Simulation summary

PET-OMAD-S (machine-learned potential) run on Si7C3 [Cm, #8] finished: min. optical phonon freq. at Γ (imag. as negative) = 118.3 1/cm
SevenNet-l3i5 (machine-learned potential) run on BiGa2AlN4 [I-4, #82] finished: min. optical phonon freq. at Γ (imag. as negative) = 124.9 1/cm
MACE-MPA-0 (machine-learned potential) run on Ta2Co3Ag2 [R3m, #160] finished: min. optical phonon freq. at Γ (imag. as negative) = 28.35 1/cm
rVV10 run on C6H4Br2O2Se [Pc, #7], at 1.5 GPa finished: min. optical phonon freq. at Γ (imag. as negative) = 30.25 1/cm
rVV10 run on C18H12N2Se2 [P-1, #2] finished: min. optical phonon freq. at Γ (imag. as negative) = 40.73 1/cm
HSE06 run on CuGePS [R3m, #160] finished: min. optical phonon freq. at Γ (imag. as negative) = 76.80 1/cm
PET-OMat-S (machine-learned potential) run on Nb11V [Cmmm, #65] finished: min. optical phonon freq. at Γ (imag. as negative) = 99.48 1/cm
PBEsol run on Zr6RuRh [I4/mmm] finished: min. optical phonon freq. at Γ (imag. as negative) = 101.6 1/cm
PET-MAD-S 1.6 (machine-learned potential) run on La4BiTe3 [Cmmm, #65] finished: min. optical phonon freq. at Γ (imag. as negative) = -43.23 1/cm
r2SCAN+D3(BJ) run on C6H16ClIN2Zn [C2/c, #15] finished: min. optical phonon freq. at Γ (imag. as negative) = 19.20 1/cm
PBEsol run on SrCaSn2O6 [P4/mmm, #123] finished: min. optical phonon freq. at Γ (imag. as negative) = -206.2 1/cm, ⟨ε∞⟩ = 4.233, isotropically averaged refractive index n(λ → ∞) = 2.058
LDA run on Lu3PtAu2 [P4/mmm, #123] finished: min. optical phonon freq. at Γ (imag. as negative) = 50.96 1/cm
PET-OMat-S (machine-learned potential) run on Ti2CoAl [I4/mmm] finished: min. optical phonon freq. at Γ (imag. as negative) = 172.9 1/cm
PBEsol run on NbRu5Al4 [P4/mmm, #123] finished: min. optical phonon freq. at Γ (imag. as negative) = 75.58 1/cm
rVV10 run on C4F6 [R-3m, #166] finished: min. optical phonon freq. at Γ (imag. as negative) = -47.25 1/cm
PBEsol run on LaNa3S3 [R-3] finished: min. optical phonon freq. at Γ (imag. as negative) = 83.42 1/cm, strong-absorption edge at α = 10 × 10⁴ cm⁻¹ = 3.484 eV, R(589 nm) = 16.97 %, n at 589 nm = 2.401, 589 nm extinction coefficient = 0.000, n at 193 nm = 1.912